{"formula": "B₆HfIn₄O₁₈Ru", "sg": "P1̄, #2", "xc": "r²SCAN", "density [g/cm³]": 5.86, "energy above competing phases [meV/atom]": 64, "cohesive energy [eV/atom]": 6.02}
{"formula": "Bi₂Ni₃S₂", "sg": "I2₁3, #199", "xc": "r2SCAN+rVV10", "density [g/cm³]": 8.72, "energy above competing phases [meV/atom]": -21, "cohesive energy [eV/atom]": 4.05, "states at Fermi level [per eV per atom]": 0.24, "measured": "Bi2Ni3S2 (parkerite, Pmc21): density 8.4 g/cm³"}
{"formula": "Pb15RhS32", "sg": "P1", "xc": "HSE06", "density [g/cm³]": 6.14, "energy above competing phases [meV/atom]": 84}
{"formula": "YLF (LiYF₄)", "sg": "I4̄3d, #220", "xc": "r²SCAN", "density [g/cm³]": 3.70, "cohesive energy [eV/atom]": 5.42, "measured": "LiYF4 (I41/a): density 3.995 g/cm³ (single crystal)"}
{"formula": "FI₂La", "sg": "I4/m, #87", "xc": "r2SCAN+rVV10", "density [g/cm³]": 4.66, "energy above competing phases [meV/atom]": 99, "cohesive energy [eV/atom]": 4.63}
{"formula": "KBa4C12H8", "sg": "P-3m1", "xc": "r2SCAN+rVV10", "density [g/cm³]": 3.30, "energy above competing phases [meV/atom]": 58, "cohesive energy [eV/atom]": 5.12, "states at Fermi level [per eV per atom]": 0.12}
{"formula": "Mg3MnCo4Ni", "sg": "Imma", "xc": "r²SCAN", "density [g/cm³]": 5.68, "energy above competing phases [meV/atom]": 79, "cohesive energy [eV/atom]": 3.56, "states at Fermi level [per eV per atom]": 0.54}
{"formula": "YCdAsSe", "sg": "C2/m", "xc": "r2SCAN+rVV10", "density [g/cm³]": 5.59, "energy above competing phases [meV/atom]": 51, "cohesive energy [eV/atom]": 4.09}
{"formula": "CdH₂O₄Sn", "sg": "Cm, #8", "xc": "r²SCAN", "density [g/cm³]": 5.53, "energy above competing phases [meV/atom]": 51, "cohesive energy [eV/atom]": 3.92}
{"formula": "Co₃Fe₄", "sg": "R3̄m, #166", "xc": "r²SCAN", "density [g/cm³]": 8.33, "energy above competing phases [meV/atom]": 89, "cohesive energy [eV/atom]": 4.80, "states at Fermi level [per eV per atom]": 0.47}
{"formula": "Cu₈PbSe₁₂Si₃", "sg": "P1, #1", "xc": "r2SCANh", "density [g/cm³]": 5.61, "energy above competing phases [meV/atom]": 50}
{"formula": "aluminum arsenide (AlAs)", "sg": "Pbam, #55", "xc": "r2SCAN+rVV10", "density [g/cm³]": 3.65, "energy above competing phases [meV/atom]": 45, "cohesive energy [eV/atom]": 3.97, "measured": "AlAs (F-43m): cohesive energy 178 kcal/mol, or 3.86 eV per atom (four-coordinate structure); AlAs (cubic, F-43m): density 3.76 g/cm³ (300 K)"}
{"formula": "HfTl", "sg": "Cmcm, #63", "xc": "PBEsol", "density [g/cm³]": 14.20, "energy above competing phases [meV/atom]": 145, "states at Fermi level [per eV per atom]": 0.68}
{"formula": "AlBe₂SbTe₂", "sg": "P6₃mc, #186", "xc": "r2SCAN+rVV10", "density [g/cm³]": 4.74, "cohesive energy [eV/atom]": 3.54}
{"formula": "CdCu₂HfS₄", "sg": "I4̄, #82", "xc": "r²SCAN", "density [g/cm³]": 5.39, "energy above competing phases [meV/atom]": 72, "cohesive energy [eV/atom]": 4.28}
{"formula": "Sc10Zr2Co4N", "sg": "P-1", "case": "no spin", "xc": "r²SCAN", "density [g/cm³]": 4.57, "cohesive energy [eV/atom]": 4.78, "states at Fermi level [per eV per atom]": 0.901}
{"formula": "CuLaSeTe", "sg": "P2₁/c, #14", "xc": "r2SCAN+rVV10", "density [g/cm³]": 6.86, "energy above competing phases [meV/atom]": -10, "cohesive energy [eV/atom]": 4.81}
{"formula": "Mo₁₈Nb₃S₄₇Tc₄", "sg": "P31m, #157", "xc": "r2SCAN+rVV10", "density [g/cm³]": 5.00, "energy above competing phases [meV/atom]": 45, "cohesive energy [eV/atom]": 5.12}
{"formula": "Bi₂Fe₃Ir₃Ti₆V₄", "sg": "I4̄m2, #119", "xc": "r²SCAN", "density [g/cm³]": 9.47, "energy above competing phases [meV/atom]": 86, "cohesive energy [eV/atom]": 5.22, "states at Fermi level [per eV per atom]": 0.52}
{"formula": "GaInTe₃", "sg": "Cm, #8", "xc": "r²SCAN", "density [g/cm³]": 5.43, "energy above competing phases [meV/atom]": 14, "cohesive energy [eV/atom]": 2.83}
{"formula": "BF₆Ni", "sg": "C2/m, #12", "xc": "r2SCAN+rVV10", "density [g/cm³]": 3.46, "energy above competing phases [meV/atom]": 41, "cohesive energy [eV/atom]": 4.53}
{"formula": "CoPZr₄", "sg": "P4/mcc, #124", "xc": "r²SCAN", "density [g/cm³]": 6.78, "energy above competing phases [meV/atom]": 119, "cohesive energy [eV/atom]": 5.75, "states at Fermi level [per eV per atom]": 0.98}
{"formula": "CsIn2SbSe2", "sg": "P-4m2", "xc": "r2SCAN+rVV10", "density [g/cm³]": 5.28, "energy above competing phases [meV/atom]": 75, "cohesive energy [eV/atom]": 3.14}
{"formula": "vanadium pentoxide (V₂O₅)", "sg": "Pnma, #62", "xc": "r2SCAN+U+rVV10", "density [g/cm³]": 3.55, "energy above competing phases [meV/atom]": 31, "measured": "V2O5 (Pmmn): density 3.36 g/cm³ (293 K)"}
{"formula": "O₄SiSn", "sg": "I4₁/amd, #141", "xc": "r²SCAN", "density [g/cm³]": 5.51, "energy above competing phases [meV/atom]": 147, "cohesive energy [eV/atom]": 5.48}
{"formula": "CuCoS2", "sg": "I-42d", "xc": "r²SCAN", "density [g/cm³]": 4.51, "energy above competing phases [meV/atom]": 47, "cohesive energy [eV/atom]": 4.04, "states at Fermi level [per eV per atom]": 0.82}
{"formula": "Ca₃ErO₁₆Sc₇Th", "sg": "P2₁, #4", "xc": "r²SCAN", "density [g/cm³]": 5.31, "energy above competing phases [meV/atom]": 81, "states at Fermi level [per eV per atom]": 0.19}
{"formula": "BrGe₃Sc₂", "sg": "Cmcm, #63", "xc": "r2SCAN+rVV10", "density [g/cm³]": 5.37, "energy above competing phases [meV/atom]": 53, "cohesive energy [eV/atom]": 4.58, "states at Fermi level [per eV per atom]": 0.29}
{"formula": "Co7Ge2", "sg": "C2/m", "xc": "r²SCAN", "density [g/cm³]": 9.14, "energy above competing phases [meV/atom]": 95, "cohesive energy [eV/atom]": 4.49, "states at Fermi level [per eV per atom]": 0.84}
{"formula": "NaOs₃Si₃Y", "sg": "P4/nmm, #129", "xc": "r²SCAN", "density [g/cm³]": 8.99, "energy above competing phases [meV/atom]": 24, "cohesive energy [eV/atom]": 6.01, "states at Fermi level [per eV per atom]": 0.29}
{"formula": "BiCa₁₂NaSn₄Te₁₈", "sg": "P4/mmm, #123", "xc": "r²SCAN", "density [g/cm³]": 4.92, "energy above competing phases [meV/atom]": 22, "cohesive energy [eV/atom]": 3.68}
{"formula": "gadolinium zirconate (Gd₂Zr₂O₇)", "sg": "Ama2, #40", "xc": "r²SCAN", "density [g/cm³]": 6.91, "energy above competing phases [meV/atom]": 22, "cohesive energy [eV/atom]": 7.32}